DFT results

* K2BaSrCl6 in P21/c: r2SCAN+rVV10 average Bader charge of K 0.87 e, average Bader charge of Ba 1.61 e, average Bader charge of Sr 1.62 e, average Bader charge of Cl -0.83 e
* Ga5ZnLa6 in Immm: r2SCAN average Bader charge of La 1.20 e, average Bader charge of Zn -0.91 e, average Bader charge of Ga -1.26 e
* In5PdCa in P4/mmm: r2SCAN average Bader charge of Ca 1.29 e, average Bader charge of Pd -0.89 e, average Bader charge of In -0.08 e
* InCdCsF6 in Imma: r2SCAN average Bader charge of Cs 0.95 e, average Bader charge of Cd 1.51 e, average Bader charge of In 2.20 e, average Bader charge of F -0.78 e
* Pt5Ni6Co in Immm: r2SCAN average Bader charge of Co 0.45 e, average Bader charge of Ni 0.34 e, average Bader charge of Pt -0.50 e
* CeS2I2 in C2/m: r2SCAN+rVV10 average Bader charge of Ce 1.85 e, average Bader charge of S -0.42 e, average Bader charge of I -0.51 e
* Sn7In2Ba2 in C2/m: r2SCAN average Bader charge of Ba 1.22 e, average Bader charge of In -0.01 e, average Bader charge of Sn -0.34 e
* CoMgBaF6 in C2/c: r2SCAN+U average Bader charge of Ba 1.77 e, average Bader charge of Mg 1.79 e, average Bader charge of Co 1.53 e, average Bader charge of F -0.85 e
* Zn9Au6Ca2 in P6/mmm: r2SCAN average Bader charge of Ca 1.43 e, average Bader charge of Au -0.82 e, average Bader charge of Zn 0.23 e
* SnInYLa in Amm2: r2SCAN average Bader charge of La 1.30 e, average Bader charge of Y 1.55 e, average Bader charge of In -1.25 e, average Bader charge of Sn -1.60 e
* Mo2W3V in Cmmm: r2SCAN average Bader charge of V 0.77 e, average Bader charge of W -0.27 e, average Bader charge of Mo 0.02 e
* Rh8V in I4/mmm: r2SCAN average Bader charge of V 1.31 e, average Bader charge of Rh -0.16 e
* BaYAgTe3 in P21/m: r2SCAN+rVV10 average Bader charge of Ag 0.05 e, average Bader charge of Ba 1.41 e, average Bader charge of Y 1.87 e, average Bader charge of Te -1.11 e
* Hg2RbCs2Br7 in I4/mmm: r2SCAN+rVV10 average Bader charge of Cs 0.86 e, average Bader charge of Rb 0.88 e, average Bader charge of Hg 0.75 e, average Bader charge of Br -0.59 e
* RbK2NpCl6 in P21/c: r2SCAN+U average Bader charge of Rb 0.87 e, average Bader charge of K 0.88 e, average Bader charge of Np 2.11 e, average Bader charge of Cl -0.79 e
* Zn2Pt in Cmcm: r2SCAN average Bader charge of Pt -0.95 e, average Bader charge of Zn 0.48 e
* Ac3CeO6 in R-3: r2SCAN+U average Bader charge of Ce 2.07 e, average Bader charge of Ac 2.22 e, average Bader charge of O -1.46 e
* Ra2TaMoO6 in Fm-3m: r2SCAN+U average Bader charge of Ra 1.62 e, average Bader charge of Ta 2.94 e, average Bader charge of Mo 1.98 e, average Bader charge of O -1.36 e
* Ru2LiO4 in Pnma: r2SCAN average Bader charge of Li 0.92 e, average Bader charge of Ru 1.64 e, average Bader charge of O -1.05 e
* NiLaCa2 in Cmcm: r2SCAN average Bader charge of Ca 1.12 e, average Bader charge of La 0.11 e, average Bader charge of Ni -2.19 e
* RaAs in P-62m: r2SCAN+rVV10 average Bader charge of Ra 1.33 e, average Bader charge of As -1.33 e
* RhFeSe2 in P-4m2: r2SCAN+rVV10 average Bader charge of Fe 0.85 e, average Bader charge of Rh -0.08 e, average Bader charge of Se -0.38 e
* Al3Rh2La2 in C2/m: r2SCAN average Bader charge of La 1.29 e, average Bader charge of Rh -2.78 e, average Bader charge of Al 1.00 e
* Ga2K3Sb2 in Immm: r2SCAN+rVV10 average Bader charge of K 0.75 e, average Bader charge of Ga -0.12 e, average Bader charge of Sb -1.02 e
* Yb4Cu2Sn5 in Pmmn: r2SCAN average Bader charge of Yb 1.36 e, average Bader charge of Cu -0.54 e, average Bader charge of Sn -0.87 e
* NaFrCl2 in P4/nmm: r2SCAN+rVV10 average Bader charge of Fr 0.87 e, average Bader charge of Na 0.87 e, average Bader charge of Cl -0.87 e
* magnesium telluride (MgTe) in R-3m: r2SCAN+rVV10 average Bader charge of Mg 1.61 e, average Bader charge of Te -1.61 e
* Hg4K3 in Immm: r2SCAN average Bader charge of K 0.73 e, average Bader charge of Hg -0.55 e
* SnIn3Se6 in P21/m: r2SCAN+rVV10 average Bader charge of In 1.18 e, average Bader charge of Sn 1.10 e, average Bader charge of Se -0.78 e
* Sn7Cu4Ca3 in C2/m: r2SCAN average Bader charge of Ca 1.38 e, average Bader charge of Cu -0.47 e, average Bader charge of Sn -0.32 e
* calcium scandium germanate garnet: r2SCAN average Bader charge of Ca 1.63 e, average Bader charge of Sc 2.14 e, average Bader charge of Ge 2.44 e, average Bader charge of O -1.37 e
* Bi5HfY3 in P63/mcm: r2SCAN+rVV10 average Bader charge of Y 1.62 e, average Bader charge of Hf 1.22 e, average Bader charge of Bi -1.22 e